DFT results

When Au<sub>2</sub>Ge<sub>2</sub>BiSb (Pm) (under uniaxial strain of +1% in the [001] direction) is calculated with DFT-PBEsol (remark: doubtful: the k-mesh, or the interpolation on it, may be too coarse), the E<sub>strain</sub> is 0.417 meV atom⁻¹ and the uniaxial stress σ (positive in tension) is 0.237 GPa.

Experimentally, ZnS (zinc blende, F-43m) has a formation enthalpy of -203 kJ/mol (298 K). We ran DFT-r2SCAN on ZnS (P42/mnm) and found that its ΔE<sub>f</sub> is -0.95 eV per atom.

When LaNi<sub>2</sub>Ga (P6<sub>3</sub>/mmc) is calculated with PET-OMat-S (machine-learned potential), the K<sub>0</sub> is 81 GPa.

We ran HISS on TiAl2 (P6222) (remark: without LO-TO splitting) and found that its highest phonon wavenumber at q = 0 (without LO–TO splitting) is 378 cm⁻¹.